Within r²SCAN, LaScPt2Cu (space group I-4m2) is found to have a mean Bader charge on lanthanum atoms of 1.60 e, a mean Bader charge on scandium atoms of 1.61 e, a mean Bader charge on platinum atoms of -1.49 e and a mean Bader charge on copper atoms of -0.24 e.
Within r²SCAN shifted to the HSE06 gap, CuFe2Rh3S8 (space group R3m) is found to have a long-wavelength refractive index of 4.08, an optical permittivity ε$_{opt}$ of 16.6, an optical constant n at 589 nm of 3.64, a Δn (long-wavelength limit) of 0.005, a birefringence value (Δn) at λ = 589 nm of 0.875 and an absorption threshold for vertical transitions at α = 1 μm⁻¹ of 1.09 eV.
Within r²SCAN, KCuO2 (space group Cmcm) is found to have a 3p orbital population per K atom (occupied states) of 6.0, a centroid of the occupied K 3p PDOS (E$_{VBM}$ = 0) of -12.22 eV, a 3d orbital population per Cu atom (occupied states) of 9.0, a centroid of the occupied Cu 3d PDOS (E$_{VBM}$ = 0) of -3.10 eV, a 2p orbital population per O atom (occupied states) of 5.0 and a centroid of the occupied O 2p PDOS (E$_{VBM}$ = 0) of -2.52 eV.
Sc$_2$ZrPd$_3$ (space group Cmmm) was studied in r²SCAN, where its E$_{form}$ equals -0.79 eV per atom.
MnNiRhSn (space group F$\bar{4}$3m) was studied in r²SCAN, where its mean atomic volume equals 14.7 Å^3/atom.
Within r²SCAN+rVV10, C14H4S12 (space group P-1) is found to have an energy offset between the first and second valence bands of 0.63 eV.
Within r²SCAN, Sc3AuAl3Sn2 (space group P-62m) is found to have a d$_{NN}$(Au–Al) of 2.65 Å, a d$_{NN}$(Al–Sn) of 2.79 Å and a d$_{NN}$(Sc–Au) of 2.82 Å.
Y$_5$IrAu$_4$ (space group P4/mmm) was studied in r²SCAN, where its orbital-resolved DOS at E$_F$ for Y 4d (eV⁻¹ per Y atom) equals 0.61, its orbital-resolved DOS at E$_F$ for Ir 5d (eV⁻¹ per Ir atom) equals 0.61 and its orbital-resolved DOS at E$_F$ for Au 5d (eV⁻¹ per Au atom) equals 0.082.